Calculated properties

[r2SCAN meta-GGA] CaEu2Al2Ge4 [C2/m, no. 12]: nearest-neighbour Al–Ge distance = 2.50 Å, nearest-neighbour Eu–Ge distance = 3.00 Å, nearest-neighbour Ca–Ge distance = 3.13 Å
[r2SCAN meta-GGA] LaCo2Ni3 [Cmmm, no. 65]: Co–Co nearest-neighbor distance = 2.40 Å, nearest-neighbour Co–Ni distance = 2.40 Å, nearest-neighbour La–Ni distance = 2.89 Å
[r2SCAN meta-GGA] Li2InGaS4 [I-4, no. 82]: nearest-neighbour Ga–S distance = 2.29 Å, nearest-neighbour Li–S distance = 2.42 Å, nearest-neighbour In–S distance = 2.47 Å
[r2SCAN meta-GGA] Ba6SrMg2 [C2/m, no. 12]: nearest-neighbour Ba–Mg distance = 3.81 Å, nearest-neighbour Sr–Mg distance = 3.83 Å
[r2SCAN meta-GGA] TiFeC [P-62m]: nearest-neighbour Fe–C distance = 2.06 Å, nearest-neighbour Ti–C distance = 2.30 Å
[r2SCAN meta-GGA] Ta3Mo4 [R-3m, no. 166]: Mo–Mo nearest-neighbor distance = 2.71 Å, nearest-neighbour Ta–Mo distance = 2.74 Å
[r2SCAN meta-GGA] titanium [Cmcm, no. 63]: Ti–Ti nearest-neighbor distance = 2.65 Å
[r2SCAN meta-GGA] MgPdZn4 [F-43m]: Zn–Zn nearest-neighbor distance = 2.48 Å, nearest-neighbour Pd–Zn distance = 2.91 Å, nearest-neighbour Mg–Zn distance = 2.92 Å